Computed values

LAK run on AgZr2 (space group I4/mmm, No. 139), at the r2SCAN equilibrium geometry finished: ballistic conductance per area (across the (001) plane) = 0.412 ×10¹⁵ S/m², ballistic conductance per area (across the (100) plane) = 0.417 ×10¹⁵ S/m², ballistic conductance per area (across the (110) plane) = 0.397 ×10¹⁵ S/m², ballistic conductance per area (across the (101) plane) = 0.414 ×10¹⁵ S/m², ballistic conductance per area (across the (111) plane) = 0.402 ×10¹⁵ S/m²
ωB97M-V//PBE0-D3(BJ) run on gas-phase reaction [TaBr5]2 → 2 TaBr5 (remark: not checked against measurements) finished: dissociation enthalpy at 298 K = 60.8 kJ/mol, Gibbs energy of reaction at 298 K and 1 bar = 2 kJ/mol, Gibbs energy of reaction at 500 K and 1 bar = -41 kJ/mol, Gibbs energy of reaction at 700 K and 1 bar = -84 kJ/mol
HSE06 on r²SCAN geometries run on a-In-Zn-O (cation ratio In:Zn = 2:1), Zn atom (neighbours O at 1.92, 1.99 and 2.07 Å; H at 1.61 Å; nearest metal Zn at 2.74 Å; 1.61 Å from the defect) at interstitial H (charge -1; as H on metal; nearest metals Zn at 1.6 Å, Zn at 1.7 Å, In at 3.0 Å, Zn at 3.3 Å and In at 3.4 Å) (remark: such values missed their lab check; a learned potential made the glass; usually not the lowest form at this charge) finished: quadrupole coupling C_Q of ⁶⁷Zn = -23.7 MHz, field-gradient asymmetry η = 0.50
transition-state theory on optB88-vdW//r²SCAN+rVV10 run on amorphous SiO2 surface with an OH density of 4.1 nm⁻², reaction O-H* + SiMe2(NMe2)2 → O-SiMe2(NMe2)* + HNMe2 (SiMe2(NMe2)2 = bis(dimethylamino)dimethylsilane), surface cell area 1.45 nm², p = 10 Pa (remark: r2SCAN+rVV10 missed its lab check on sticking probabilities; one patch of a glass that a learned potential made; the slab has a lower form) finished: Arrhenius activation energy of the reaction from the adsorbed state (250 °C) = 0.56 eV, log10 of the rate constant of the reaction from the adsorbed state in s⁻¹ (250 °C) = 5.9, log10 of the reverse rate constant in s⁻¹ (250 °C) = 1.1, log10 of the reaction probability per collision (250 °C) = -1.1
ωB97M-V//r²SCAN+rVV10 run on amorphous Si3N4 with 4.3 NH2 and 4.3 NH per nm², reaction [C4H10N]H* + Hf(NMe2)4 → [C4H10N]Hf(NMe2)3* + HNMe2 (Hf(NMe2)4 = tetrakis(dimethylamido)hafnium) at a full inhibitor layer of butylamine (bound by BuNH2 → C4H11N*; 1.7 per nm²), 1.16 nm² cell (remark: not checked against measurements; an unconfirmed saddle; its edge-sharing tetrahedra may be unusually reactive; one patch of a glass that a learned potential made; other bonds change too; the slab has a lower form) finished: transition-state energy (relative to the separated reactants) = -0.44 eV, activation barrier (from the adsorbed state) = 1.01 eV
r²SCAN+rVV10 run on Ga-substituted m-phase Hf0.5Zr0.5O2 (P21/c) with a Ga cation fraction of 6.25% and a compensating O-vacancy fraction of 1.56%, in-plane cell vectors of the polar phase's (001) plane scaled by -3% biaxial strain, own orientation of lowest energy, one special quasi-random Hf15Zr15Ga2O63 cell (remark: not checked against measurements) finished: calculated band gap (counting any defect levels) = 4.14 eV
scalar-relativistic r²SCAN run on an isolated pair of neutral Ar and Cr atoms, lowest electronic state found finished: energy of the next electron configuration found above the lowest (1.6 Å apart) = 0.36 eV, energy of the next electron configuration found above the lowest (1.8 Å apart) = 0.20 eV, energy of the next electron configuration found above the lowest (2 Å apart) = 0.55 eV, energy of the next electron configuration found above the lowest (2.2 Å apart) = 0.81 eV
r²SCAN+rVV10 run on tetragonal (P42/nmc) HfO2 with Mg on 6.25% of the cation sites and compensating vacancies on 3.12% of the O sites, clamped to the polar phase's (001) plane at 0% biaxial strain, in its own lowest orientation, one quasi-random Hf30Mg2O62 cell (remark: the tetragonal cell is distorted, and is tetragonal only on average) finished: mean Born effective charge of Mg = 2.24 e, mean Born effective charge of Hf = 5.15 e, mean Born effective charge of O = -2.56 e
HISS + one-dimensional multiphonon theory with HSE06 coupling run on zinc blende GaAs (space group F-43m, No. 216), Ga-site vacancy, net spin moment: 1 μB for charge -2, 0 μB for charge -3 (remark: such values missed their lab check badly, and real capture can be far faster) finished: direct multiphonon capture cross-section at 300 K (electron capture at charge -2) = 1.2e-19 cm²
HSE06 on r²SCAN+rVV10 geometries run on layered hexagonal (held flat) AlN with In on 16.7% of the cation sites, stress-free, one quasi-random Al40In8N48 cell (remark: not checked against measurements) finished: energy relative to the wurtzite phase = 312.6 meV per formula unit
HSE06 on r²SCAN geometries run on interstitial Ni in organosilicate glass (SiCOH) with a CH3/Si ratio of 2/3, +1 charge state, Fermi level at the middle of the gap, averaged over supercells using the most stable site in each (remark: not checked against measurements; the glass is a bond-switching model) finished: solution energy (against a free Ni atom) = -1.88 eV
r²SCAN+rVV10 run on a-SiOCN containing 11 at.% H (Si40O40N18C10H14 cell), reaction Si-N + HF → Si-F + H-N of one molecule with one Si-N bond, at one 1.73 Å bond picked for a low transition state, with the attacked Si bonded to 3 O and 1 N, and the leaving N to 1 H and 2 Si at angles of 116° and 116° to the bond, at the transition state (remark: the glass is a bond-switching model; the highest of 2 saddles) finished: Bader charge of the attacked Si = 3.22 e, Bader charge of the leaving N = -1.79 e, Bader charge of the molecule's F = -0.84 e, Bader charge of the transferred H = 0.55 e
harmonic transition-state theory on optB88-vdW//rev-vdW-DF2 run on Rh(CH2CHCHCH2)(ads) → Rh(ads) + CH2CHCHCH2(ads) on Rh(211) (remark: the same calculation in rev-vdW-DF2 missed its lab check on barriers; the saddle is mainly another motion than the bond's breaking) finished: log10 of the forward rate constant in s⁻¹ (200 °C) = 8.6, log10 of the forward rate constant in s⁻¹ (300 °C) = 9.3, log10 of the forward rate constant in s⁻¹ (400 °C) = 9.8, log10 of the backward rate constant in s⁻¹ (300 °C, per site at unit coverages) = 8.8
r²SCAN+rVV10 run on bare W(110), reaction MoOCl4 → MoOCl3* + Cl* at a full inhibitor layer of butylphosphonic acid (bound by BuPO3H2 → PC4H10O3* + ½ H2; 5.4 per nm²), less one molecule per cell,, 1.48 nm² cell (remark: the inhibitors move aside, over an unknown barrier; the reference layer relaxed to a lower form) finished: reacting Mo-Cl distance at the transition state = 3.22 Å, reacting Mo-W distance at the transition state = 3.25 Å, reacting Cl-W distance at the transition state = 4.90 Å
ωB97M-V/SMD//B3LYP-D4 run on aqueous cleavage of the Si-O bond of SiH(OSiH3)2-OSiH3 (a cluster model of hydrogen silsesquioxane) by water (helped by H3PO4), associative pathway, 3 additional explicit waters, etchant concentration 1 mol/L (remark: this method missed its lab check) finished: gas-phase electronic part of the Gibbs energy barrier at 25 °C = -14.6 kJ/mol, continuum solvation part of the Gibbs energy barrier at 25 °C = 38.0 kJ/mol, zero-point part of the Gibbs energy barrier at 25 °C = -5.6 kJ/mol, thermal enthalpy part of the Gibbs energy barrier at 25 °C = -3.1 kJ/mol, entropic (-TΔS) part of the Gibbs energy barrier at 25 °C = 66.3 kJ/mol
r²SCAN+rVV10 run on bare Ru(0001), reaction SiMe2(nOct)(NMe2) → C12H28NSi* + H* (by C-H scission; SiMe2(nOct)(NMe2) = (dimethylamino)dimethyl(octyl)silane), 1.57 nm² cell (remark: this method missed its lab check on barriers; crowded by its periodic images) finished: activation barrier (from the adsorbed state) = 0.30 eV, transition-state energy (relative to the separated reactants) = -2.12 eV